With r2SCAN meta-GGA, we obtain for AcFN (C2/m, #12) a me* of 0.97 mₑ.

Calculations on I2O8RbV (P-1, #2) with r2SCAN shifted to the HSE06 gap yield a long-wavelength refractive index of 1.95, an optical dielectric constant of 3.81, a 589 nm refractive index of 2.01, a long-wavelength birefringence of 0.117, a Δn at 589 nm of 0.125 and an Abbe number of 25.

Calculations on Na3Cd3ReO8 (R-3m) with r2SCAN meta-GGA yield a formation energy of -1.61 eV atom⁻¹.

With r2SCAN meta-GGA, we obtain for CoMgSi (Pnma, #62) an average QTAIM atomic volume of Mg of 5.5 Å3, an average QTAIM atomic volume of Co of 16.5 Å3 and an average QTAIM atomic volume of Si of 19.1 Å3.

With r2SCAN+U, we obtain for Ba2Bi2CuF14Mg (C2/c, #15) a magnetization M of 0.05 μB/atom.

Calculations on BiNiO6Rh (P42nm, #102) with r2SCAN+U yield a C11 of 200 GPa, a C12 of 153 GPa, a C13 of 132 GPa, a C33 of 369 GPa, a C44 of 81.7 GPa and a C66 of 157 GPa.

With r2SCAN+rVV10, we obtain for BiCaY (I4/mmm, #139) a shear modulus μ of 26.9 GPa, a Young's modulus of 66.6 GPa, a lateral contraction ratio ν of 0.24, a crystallographic density Dx of 5.90 g/cm^3, a B of 41.9 GPa and an AU of 0.17.

With r2SCAN+rVV10, we obtain for AsAt3Zn3 (Pm, #6) a mh* (∥ b) of 0.63 mₑ, a hole effective mass along c of 1.2 mₑ and a hole effective mass along the a axis of 1.7 mₑ.

Calculations on Zr2AgAl (Pmmm) with r2SCAN meta-GGA yield a width of the photon-energy range with hyperbolic dispersion of 0.00 eV and an average interband dielectric loss factor ε″ over the 800–2500 nm band of 30.

With HSE06 hybrid DFT, we obtain for CdGeO6Te (P-31c, #163) a calculated energy gap of 3.84 eV.

With r2SCAN meta-GGA, we obtain for AgCa3Sn (Cmcm, #63) a Ca 3d partial density of states at the Fermi level per eV per Ca atom of 0.32, an Ag 4d partial density of states at the Fermi level per eV per Ag atom of 0.022, a Sn 5s partial density of states at the Fermi level per eV per Sn atom of 0.014 and a Sn 5p partial density of states at the Fermi level per eV per Sn atom of 0.32.

Calculations on PdSrZn3 (Cmcm, #63) with r2SCAN meta-GGA yield an average QTAIM atomic volume of Sr of 19.0 Å3, an average QTAIM atomic volume of Pd of 25.2 Å3 and an average QTAIM atomic volume of Zn of 18.6 Å3.